Simulation summary

| Crystal | Symmetry | Case | Functional | Remark | Result |
|---|---|---|---|---|---|
| YSc$_2$AlN$_4$ | Cm, #8 | +2% biaxial strain in the (001) plane | SevenNet-l3i5 (machine-learned potential) | - | strain energy 9.740 meV atom⁻¹; direction-averaged in-plane stress σ$_{ip}$ (positive for tension) 6.248 GPa |
| GeTi$_3$O$_8$ | P312, #149 | -4.5% uniaxial strain along [0001], other dimensions held | PET-OMat-S+D3(BJ) (machine-learned potential) | - | strain energy 11.81 meV atom⁻¹; longitudinal stress in uniaxial tension (+) or compression (−) -3.756 GPa |
| NiAuSn8 | C222 | +2% biaxial strain in the (001) plane | GGA-PBE | doubtful | strain energy 6.058 meV atom⁻¹ |
| Pb$_4$SnSe$_5$ | I4/mmm, #139 | +0.75% shear strain between [100] and [001] | DFT-LDA | - | strain energy 0.084 meV atom⁻¹; shear stress τ 0.131 GPa |
| ordered CdS$_{0.6}$Se$_{0.4}$ | Cm, #8 | -1.5% biaxial strain in the (001) plane | PET-OMAD-S (machine-learned potential) | - | strain energy 2.130 meV atom⁻¹; direction-averaged in-plane stress σ$_{ip}$ (positive for tension) -0.882 GPa |
| ordered ZrBr$_{1.5}$Cl$_{2.5}$ | P1, #1 | +1% biaxial strain in the (001) plane | PBE+D3(BJ) | - | strain energy 0.294 meV atom⁻¹; direction-averaged in-plane stress σ$_{ip}$ (positive for tension) 0.239 GPa |
| ordered CsAl$_{0.5}$Ga$_{0.5}$S$_2$ | C2, #5 | +1.2% biaxial strain in the (001) plane | PET-OMat-S (machine-learned potential) | - | strain energy 0.638 meV atom⁻¹; direction-averaged in-plane stress σ$_{ip}$ (positive for tension) 0.251 GPa |
| Hf$_3$CrC$_2$N$_2$ | P4mm, #99 | -1% biaxial strain in the (001) plane | GGA-PBE | doubtful | strain energy 4.180 meV atom⁻¹ |
| Hf2Ti2CN3 | R-3m | +1.5% uniaxial strain along [0001] | SevenNet-l3i5 (machine-learned potential) | - | strain energy 2.532 meV atom⁻¹; longitudinal stress in uniaxial tension (+) or compression (−) 4.953 GPa |
| Ag$_4$CuAl$_5$ | P$\bar{6}$m2, #187 | -2.25% uniaxial strain along [0001], other dimensions held | GGA-PBEsol | doubtful | strain energy 5.744 meV atom⁻¹ |
| ordered In$_{0.75}$Al$_{0.25}$N | Pm, #6 | +1.5% biaxial strain in the (100) plane | GFN1-xTB (tight binding) | - | strain energy 3.272 meV atom⁻¹; direction-averaged in-plane stress σ$_{ip}$ (positive for tension) 2.131 GPa |
| MgCu$_2$Se$_2$ | P$\bar{4}$m2, #115 | +1% uniaxial strain along [100] | GGA-PBEsol | - | strain energy 0.396 meV atom⁻¹; longitudinal stress in uniaxial tension (+) or compression (−) 0.678 GPa |
| zinc-blende InP | F-43m | -1.5% biaxial strain in the (001) plane | GFN1-xTB (tight binding) | - | strain energy 2.939 meV atom⁻¹; direction-averaged in-plane stress σ$_{ip}$ (positive for tension) -1.200 GPa |
| PdSb2 | Pa-3 | -3% uniaxial strain along [110], other dimensions held | CHGNet 0.3.0 (machine-learned potential) | - | strain energy 6.807 meV atom⁻¹; longitudinal stress in uniaxial tension (+) or compression (−) -3.137 GPa |
| ordered In$_{0.5}$Ga$_{0.5}$Se | - | nanosheet, +3.2% uniaxial strain along a shortest lattice vector | PET-MAD-S 1.6 (machine-learned potential) | - | strain energy 5.851 meV atom⁻¹; σ$_{2D}$ (uniaxial, tensile positive) 1.720 N/m |
| ordered Cd$_{0.5}$Zn$_{0.5}$Cl$_2$ | - | nanosheet, +2% biaxial strain in its plane | PET-OMat-S (machine-learned potential) | - | strain energy 4.491 meV atom⁻¹; mean in-plane 2D stress (positive = tensile) 0.853 N/m |